DFT results

Crystal  Space group  Method  Result  measured
Ac1 Ga1 Se2  P2_1/m, monoclinic  r2SCAN+rVV10  nearest neighbours (Ga–Se) 2.47 Å; nearest neighbours (Ac–Se) 3.17 Å  -
Br9 Nb2 Rb5 S4  Immm, orthorhombic  r2SCAN+rVV10  distance to the next valence band 0.76 eV  -
Hg1 Pd1 S2  C2/c, monoclinic  r2SCAN with spin–orbit coupling  r2SCAN gap with the coupling 1.24 eV  -
Mg4Pd2InGa  P-6m2  r2SCAN meta-GGA  wavelength (dip in reflectance) 460 nm; reflectance (dip in reflectance) 51 %  -
AgTe  Pnma  r2SCAN+rVV10  density 7.55 g/cm³  density = 7.51 g/cm³ (empressite, 298 K)
Rh9 Ru1 Ti2  P4/mmm, tetragonal  r2SCAN meta-GGA  mean Bader charge (Ti) 1.56 e; mean Bader charge (Ru) 0.24 e; mean Bader charge (Rh) -0.37 e  -
In1 O4 Rb2 Sc1  P-3m1, trigonal  r2SCAN meta-GGA  electrons per atom (filled shells, In 5p) 0.8; band centre from the valence band top (filled shells, In 5p) -2.37 eV; electrons per atom (filled shells, O 2p) 5.1; band centre from the valence band top (filled shells, O 2p) -1.32 eV  -
N1 Sc1 Ti1  Pnma, orthorhombic  HSE06 hybrid DFT  sizes of the largest moments within atomic spheres (Ti) 0.36 μB  -
Cr1 F6 K1 Mn1  P-31c, trigonal  r2SCAN+U  mean Bader charge (K) 0.92 e; mean Bader charge (Mn) 1.65 e; mean Bader charge (Cr) 2.05 e; mean Bader charge (F) -0.77 e  -
La5Ga3  P4/ncc  r2SCAN meta-GGA  plasma frequency 1.45 eV; rms Fermi velocity 1.76 ×10⁵ m/s; resistivity times mean free path 45.5 ×10⁻¹⁶ Ω m²; lowest plasma frequency 1.38 eV; highest plasma frequency 1.48 eV; resistivity times mean free path along best axis 44.2 ×10⁻¹⁶ Ω m²  -
Ir1 Li1 Sc2  Fm-3m, cubic  r2SCAN meta-GGA  absorption of a small sphere in water (400 to 700 nm) 15 μm²/μm³; absorption of a small sphere in water (700 to 1350 nm) 8.7 μm²/μm³  -
AcBiPa2O8  Pmmm  r2SCAN meta-GGA  r2SCAN gap without the coupling 2.16 eV  -
HfMnIn5  P4/mmm  r2SCAN meta-GGA  bulk modulus 66 GPa  -
La6 P2 S3 Sb1  C2/m, monoclinic  r2SCAN+rVV10  volume 28 Å³/atom  -
As2 Mg1 Pd2 Y1  P6_3/mmc, hexagonal  r2SCAN meta-GGA  electrons per atom (filled shells, Y 4d) 2.1; band centre from the Fermi level (filled shells, Y 4d) -3.03 eV; electrons per atom (filled shells, Pd 4d) 9.4; band centre from the Fermi level (filled shells, Pd 4d) -3.52 eV; electrons per atom (filled shells, As 4s) 1.6; band centre from the Fermi level (filled shells, As 4s) -11.84 eV  -
Ca7 Ge2 N2 Sn1  Cmmm, orthorhombic  r2SCAN meta-GGA  resistivity times mean free path along worst axis 541 ×10⁻¹⁶ Ω m²  -
Sb2 Ti1  I4/mcm, tetragonal  r2SCAN meta-GGA  electrons per atom (filled shells, Ti 3d) 3.0; band centre from the Fermi level (filled shells, Ti 3d) -1.77 eV; electrons per atom (filled shells, Sb 5s) 1.7; band centre from the Fermi level (filled shells, Sb 5s) -9.61 eV; electrons per atom (filled shells, Sb 5p) 3.4; band centre from the Fermi level (filled shells, Sb 5p) -3.35 eV  -
O6 Ru1 Sb1 Sn1  P4_2nm, tetragonal  r2SCAN meta-GGA  sizes of spin moments (with spin-orbit coupling, Ru) 0.64 μB  -
Y5Cr2C7  Cmmm  r2SCAN meta-GGA  nearest neighbours (C–C) 1.35 Å; nearest neighbours (Cr–C) 2.04 Å; nearest neighbours (Y–C) 2.31 Å  -
Co1 Ni1 Te4  C2/m, monoclinic  r2SCAN+rVV10  elastic constant (C44) 41.8 GPa; elastic constant (C55) 29.3 GPa; elastic constant (C66) 13.2 GPa; elastic constant (C15) -18.5 GPa; elastic constant (C25) -8.4 GPa; elastic constant (C35) -23.5 GPa  -
Cu3 Li1 Mn1 Se4  P-43m, cubic  HSE06 hybrid DFT  calculated band gap 0.0 eV  -
Ir1 Mn1 Nb1 Ru1  F-43m, cubic  r2SCAN meta-GGA  formation energy -0.5 eV/atom  -
Au3 Pd4  C2/m, monoclinic  r2SCAN meta-GGA  plasma frequency 5.13 eV; rms Fermi velocity 4.62 ×10⁵ m/s; resistivity times mean free path 9.98 ×10⁻¹⁶ Ω m²; lowest plasma frequency 4.45 eV; highest plasma frequency 5.91 eV; resistivity times mean free path along best axis 6.97 ×10⁻¹⁶ Ω m²  -
Lu7 Ni2 Te2  Imm2, orthorhombic  r2SCAN meta-GGA  net spin moment (with spin-orbit coupling) 0.82 μB per formula unit  -
Br1 I1 N2 Sr4  R-3m, rhombohedral  r2SCAN+rVV10  electron density of states mass 1.2 m_e; effective density of conduction states at 300 K 3.5e+19 per cm³; distance to the next conduction band 0.43 eV; hole mass 13 m_e; hole density of states mass 25 m_e; effective density of valence states at 300 K 3.1e+21 per cm³  -
Ni1 O10 Pa4  P-1, triclinic  r2SCAN+U  nearest neighbours (Pa–O) 2.23 Å; nearest neighbours (Ni–O) 2.25 Å  -
Ba1 In2 Pd2  C2/m, monoclinic  r2SCAN meta-GGA  calculated band gap 0.0 eV  -
Au1 Mg1 Pt1  Cmcm, orthorhombic  r2SCAN meta-GGA  absorption of a small sphere in water (400 to 700 nm) 19 μm²/μm³; absorption of a small sphere in water (700 to 1350 nm) 5.0 μm²/μm³  -
Cu2 Se4 Ta1  P-42m, tetragonal  r2SCAN+rVV10  states at Fermi level with spin-orbit coupling 0.61 per eV per atom  -
K4 Np3 O12 Pb1  Im-3m, cubic  r2SCAN meta-GGA  nearest neighbours (Np–O) 1.91 Å; nearest neighbours (Pb–O) 2.42 Å; nearest neighbours (K–O) 3.06 Å  -
K2LiFeCl6  Fm-3m  r2SCAN+U  electron density of states mass 7.8 m_e; effective density of conduction states at 300 K 5.4e+20 per cm³; distance to the next conduction band of its spin 0.00 eV; hole mass 1.7 m_e; hole density of states mass 3.4 m_e; effective density of valence states at 300 K 1.6e+20 per cm³  -
CdPdO3  R-3  r2SCAN meta-GGA  nearest neighbours (Pd–O) 2.00 Å; nearest neighbours (Cd–O) 2.18 Å  -